clean (111) facet of Cu, reaction Ru(PhEt)(Et-chd) → Ru(PhEt)* + Et-chd* (Ru(PhEt)(Et-chd) = (1-ethyl-1,4-cyclohexadiene)(ethylbenzene)ruthenium) at a full inhibitor layer of pyridine (bound by pyridine → C5H4N* + ½ H2; 4.7 per nm²), less one molecule per cell,, 1.48 nm² surface unit cell, gas-phase pressure of 10 Pa by transition-state theory on optB88-vdW//r2SCAN+rVV10 (remark: not checked against measurements; a by-product's leaving isn't counted; a higher saddle may lie on the way; a spectator ligand has slipped on or left its metal; from a constrained structure, not a true saddle; the inhibitors move aside, over an unknown barrier; with estimated vibrations) → base-10 logarithm of the per-site net rate in s⁻¹ at 150 °C, assuming no competing reactions -26.9, base-10 logarithm of the per-site net rate in s⁻¹ at 250 °C, assuming no competing reactions -21.7, base-10 logarithm of the per-site net rate in s⁻¹ at 350 °C, assuming no competing reactions -18.1
clean (0001) facet of Ru, tricarbonyl(trimethylenemethane)ruthenium adsorbed on a full inhibitor layer of phenylphosphonic acid (bound by PhPO3H2 → PC6H6O3* + ½ H2; 1.9 per nm²), less one molecule per cell,, slab cell with a surface area of 1.57 nm² by rev-vdW-DF2//r2SCAN+rVV10 (remark: not checked against measurements) → non-dissociative adsorption energy (negative if bound) -3.36 eV
surface-hydroxylated (1̄11)-oriented monoclinic HfO₂ carrying 2.3 terminally bound and 2.3 bridged OH per nm², reaction O-H* + MoF6 → O-MoF5* + HF (with that O pulled off the surface), 1.31 nm² surface unit cell, gas-phase pressure of 10 Pa by transition-state theory on HSE06-D3(BJ)//r2SCAN+rVV10 (remark: r2SCAN+rVV10 missed its lab check on sticking probabilities; a lower path may exist; with estimated vibrations) → log10 of the back-reaction rate constant in s⁻¹ at 250 °C 8.8, log10 of the reaction probability per impingement at T = 250 °C 0.0
amorphous SiO2 with 4.1 OH per nm², reaction O-H* + MoO2Cl2 → O-MoO2Cl* + HCl at a full inhibitor layer of octylphosphonic acid (bound by OctPO3H2 + OH* → PC8H18O3* + H2O; 4.1 per nm²), less one molecule per cell,, 1.45 nm² cell by r2SCAN+rVV10 (remark: one patch of a glass that a learned potential made; the reference layer relaxed to a lower form; the slab has a lower form) → r‡(H–Cl) for the reacting atoms 1.52 Å, r‡(Mo–O) for the reacting atoms 2.09 Å, r‡(O–H) for the reacting atoms 1.24 Å, r‡(Mo–Cl) for the reacting atoms 2.93 Å
clean (110) facet of W, reaction [C6H5N]H* + Zr(NMe2)4 → [C6H5N]Zr(NMe2)3* + HNMe2 (Zr(NMe2)4 = tetrakis(dimethylamido)zirconium) at a full inhibitor layer of aniline (bound by aniline → C6H6N* + ½ H2; 2.7 per nm²), slab cell with a surface area of 1.48 nm² by r2SCAN+rVV10 (remark: not checked against measurements) → saddle-point energy relative to the isolated reactants -0.13 eV, barrier height measured from the adsorbed state 0.89 eV, E(adsorbed products) − E(separated reactants) -1.13 eV, overall reaction energy, separated reactants to separated products -0.68 eV
bare TiN(100) slab, reaction [C4H9S]* + Y(MeCp)3 → MeCp* + [C4H9S]Y(MeCp)2 (Y(MeCp)3 = tris(methylcyclopentadienyl)yttrium) at a full inhibitor layer of butanethiol (bound by BuSH → C4H9S* + ½ H2; 5.6 per nm²), slab cell with a surface area of 1.78 nm² by rev-vdW-DF2//r2SCAN+rVV10 (remark: not checked against measurements; an inhibitor lifts off the surface, over an unknown barrier; from a constrained structure, not a true saddle; the reference layer relaxed to a lower form) → saddle-point energy relative to the isolated reactants 4.84 eV
amorphous Al₂O₃ with 7.2×10¹⁴ OH/cm², reaction MoF6 → MoF5* + F* at a full inhibitor layer of ethanol (bound by EtOH + OH* → C2H5O* + H2O; 5.4 per nm²), 1.11 nm² surface unit cell, gas-phase pressure of 10 Pa by transition-state theory on r2SCAN+rVV10 (remark: not checked against measurements; one patch of a glass that a learned potential made; the slab has a lower form; with estimated vibrations) → log10 of the first-order rate constant for reaction of the adsorbed species, in s⁻¹, at 400 °C 6.2
bare Rh(111), bis(ethylcyclopentadienyl)ruthenium adsorbed on a full inhibitor layer of butanethiol (bound by BuSH → C4H9S* + ½ H2; 7.0 per nm²), less one molecule per cell,, 0.99 nm² cell by transition-state theory on r2SCAN+rVV10 (remark: not checked against measurements; r2SCAN+rVV10's magnetism here may be an artefact; the reference layer relaxed to a lower form; with estimated vibrations) → Arrhenius activation energy for molecular desorption (250 °C) 0.60 eV, log10 of the prefactor of molecular desorption in s⁻¹ at 250 °C 18.2, decadic logarithm of the molecular desorption rate constant in s⁻¹ at 150 °C 11.0, decadic logarithm of the molecular desorption rate constant in s⁻¹ at 250 °C 12.4
model native oxide of W: a-WO₃, 4.1 OH nm⁻², tricarbonyl(cycloheptatriene)molybdenum adsorbed, slab cell with a surface area of 1.46 nm² by transition-state theory on HSE06-D3(BJ)//r2SCAN+rVV10 (remark: not checked against measurements; one patch of a glass that a learned potential made) → Arrhenius activation energy for molecular desorption (250 °C) 0.73 eV, decadic logarithm of the molecular desorption rate constant in s⁻¹ at 150 °C 9.6, decadic logarithm of the molecular desorption rate constant in s⁻¹ at 250 °C 11.2, decadic logarithm of the molecular desorption rate constant in s⁻¹ at 350 °C 12.3, decadic logarithm of the molecular desorption rate constant in s⁻¹ at 450 °C 13.1
a-Si₃N₄ surface bearing 4.3 NH₂ groups and 4.3 NH groups per nm², reaction Ru(tmm)(CO)3 → Ru(tmm)(CO)2* + CO (Ru(tmm)(CO)3 = tricarbonyl(trimethylenemethane)ruthenium) at a full inhibitor layer of pinacolborane (bound by HBpin + H* → BC6H12O2* + H2; 1.7 per nm²), 1.16 nm² surface unit cell, gas-phase pressure of 10 Pa by transition-state theory on optB88-vdW//r2SCAN+rVV10 (remark: not checked against measurements; from a constrained structure, not a true saddle; its edge-sharing tetrahedra may be unusually reactive; one patch of a glass that a learned potential made; the constraint may raise the top; the slab has a lower form; with estimated vibrations) → log10 of the first-order rate constant for reaction of the adsorbed species, in s⁻¹, at 250 °C -15.5
clean (0001) facet of Co, reaction HfCp2Me2 → Hf(C5H5)2Me* + Me* (HfCp2Me2 = bis(cyclopentadienyl)dimethylhafnium), 0.84 nm² surface unit cell, gas-phase pressure of 10 Pa by transition-state theory on optB88-vdW//r2SCAN+rVV10 (remark: r2SCAN+rVV10 missed its lab check on sticking probabilities; an approximate top, which may be no true saddle; crowded by its periodic images; with estimated vibrations) → log10 of the first-order rate constant for reaction of the adsorbed species, in s⁻¹, at 250 °C 10.6
bare Mo(110), reaction MoO2Cl2 → MoO2Cl* + Cl* at a full inhibitor layer of pinacolborane (bound by HBpin → BC6H12O2* + ½ H2; 2.6 per nm²), 1.54 nm² cell, gas at 10 Pa by transition-state theory on rev-vdW-DF2//r2SCAN+rVV10 (remark: not checked against measurements; from a constrained structure, not a true saddle; its electronic state is in doubt; other bonds change too; the adsorbed precursor is ionized, so this holds only at about one per cell; the top may be a constrained point on the way into the layer; with estimated vibrations) → base-10 logarithm of the per-site net rate in s⁻¹ at 250 °C, assuming no competing reactions -7.4, base-10 logarithm of the per-site net rate in s⁻¹ at 400 °C, assuming no competing reactions -5.8, base-10 logarithm of the per-site net rate in s⁻¹ at 550 °C, assuming no competing reactions -4.8
w-CoO(0001) with a bridging OH density of 5.7 × 10¹⁴ cm⁻² (Co native oxide model), reaction O-[C6H11]* + MoCl5 → O-MoCl4* + [C6H11]Cl* at a full inhibitor layer of 3-hexyne (bound by hexyne + H* → C6H11*; 2.8 per nm²), slab cell with a surface area of 1.40 nm² by optB88-vdW//r2SCAN+rVV10 (remark: not checked against measurements; a higher saddle may lie on the way; an unconfirmed saddle; other bonds change too; this method nearly closes the oxide's gap) → saddle-point energy relative to the isolated reactants 1.42 eV